First-principles data

vdW-DF2 run on Co3NiCu2 (space group P-6m2), (11-20) surface, 7.4 Å film finished: electron work function = 4.3 eV
vdW-DF2 run on LaIrGe (space group P213, No. 198), (001) surface, 12.9-Å-thick slab finished: electron work function = 3.3 eV
r²SCAN+rVV10 run on RuRh3 (space group I4/mmm, No. 139), (100) surface, 5.7-Å-thick slab finished: electron work function = 5.0 eV
hybrid DFT (HSE06) run on AuCu (space group Pm-3m), (110) surface, 4.3 Å film (remark: doubtful) finished: electron work function = 5.0 eV
DFT (r2SCAN) run on ZrAuAl2 (space group Cmcm, No. 63), (001) surface, 13.4-Å-thick slab finished: electron work function = 4.3 eV
DFT (PBEsol) run on ScRhPtIn (space group I-4m2, No. 119), (100) surface, 10.7-Å-thick slab finished: electron work function = 4.0 eV
r²SCAN+rVV10 run on BaPdIn (space group C2/m, No. 12), (110) surface, 8.8-Å-thick slab finished: electron work function = 3.6 eV
hybrid DFT (HSE06) run on Ti4AuAsN2 (space group P-6m2, No. 187), (11-20) surface, 4.6-Å-thick slab finished: electron work function = 3.7 eV
DFT (PBEsol) run on YbZnPb, (10-10)-oriented slab, ~8 Å thick, outermost Zn replaced by Cd finished: electron work function = 4.3 eV
DFT-LDA run on Nb2Mo (space group I4/mmm), (001) surface, 19.4 Å film finished: electron work function = 3.4 eV
BEEF-vdW run on Y5P4Sb (space group R-3m), (11-20) surface, 8.0 Å film finished: electron work function = 4.0 eV
DFT (r2SCAN) run on EuRhSi3 (space group I4mm, No. 107), (100) surface, 4.2-Å-thick slab finished: electron work function = 4.3 eV
r²SCAN+SOC run on VAu3 (space group P4/nmm), (100) surface, 9.3 Å film finished: electron work function = 4.7 eV
rev-vdW-DF2 run on La2Pd6Zn (space group P-3m1, No. 164), (10-10) surface, 9.9-Å-thick slab finished: electron work function = 3.5 eV
DFT (r2SCAN) run on Ba3IrO7 (space group P4/mbm, No. 127), (100) surface, 11.6-Å-thick slab finished: electron work function = 4.6 eV
DFT-LDA run on Cr4Ni (space group Fmmm, No. 69), (010) surface, 7.7-Å-thick slab finished: electron work function = 4.6 eV
BEEF-vdW run on CuSnBiTe3 (space group P21/m, No. 11), (100) surface, 9.0-Å-thick slab finished: electron work function = 4.5 eV
DFT (r2SCAN) run on ScHf2Zn9 (space group C2/m, No. 12), (100) surface, 12.5-Å-thick slab finished: electron work function = 4.1 eV
DFT (PBEsol) run on SrFe2NAs (space group Cmcm, No. 63), (100) surface, 3.9-Å-thick slab finished: electron work function = 3.3 eV
rev-vdW-DF2 run on YPd2Sn2 (space group P4/nmm), (100) surface, 4.4 Å film finished: electron work function = 4.2 eV
WC run on Ti2Ge (space group I4/mcm, No. 140), (101) surface, 15.6-Å-thick slab finished: electron work function = 3.7 eV
DFT (r2SCAN) run on LaBi2Sb2 (space group Cmcm, No. 63), (100) surface, 4.5-Å-thick slab finished: electron work function = 3.6 eV
DFT-LDA run on Hf2ZrTiN2 (space group Amm2, No. 38), (010) surface, 3.7-Å-thick slab finished: electron work function = 4.0 eV
HISS run on molybdenum diphosphide (MoP2) (space group Cmc21, No. 36), (100) surface, 4.7-Å-thick slab finished: electron work function = 4.3 eV
DFT (r2SCAN) run on Ba3Au, (11-20)-oriented slab, ~14 Å thick, outermost Au replaced by Ag finished: electron work function = 2.4 eV
r²SCAN+SOC run on PtSn2 (space group P21/c, No. 14), (010) surface, 9.9-Å-thick slab finished: electron work function = 4.3 eV
DFT-LDA run on Ba2LaO3, (001)-oriented slab, ~12 Å thick, indexed on the ordered crystal's axes, outermost Ba replaced by Sr finished: electron work function = 2.8 eV
DFT (r2SCAN) run on TiZn3 (space group P63/mmc), (0001) surface, 4.3 Å film finished: electron work function = 4.5 eV
r²SCAN+SOC run on IrRhZnSn (space group F-43m), (110) surface, 11.0 Å film finished: electron work function = 4.9 eV
MGGAC run on NbVB (space group I4/mmm), (001) surface, 13.0 Å film finished: electron work function = 3.7 eV
HISS+SOC run on TaRh (space group P4/mmm, No. 123), (101) surface, 13.7-Å-thick slab finished: electron work function = 4.6 eV
hybrid DFT (HSE06) run on K2Ni3S4 (space group Fddd, No. 70), (010) surface, 9.9-Å-thick slab (remark: doubtful) finished: electron work function = 4.2 eV